First-principles data

crystal  symmetry  case  functional  surface energy [J/m2]
ordered Hf0.25Zr0.75N(100) surface  Imm2  slab thickness = 7.9 Å  DFT (r2SCAN)  2.6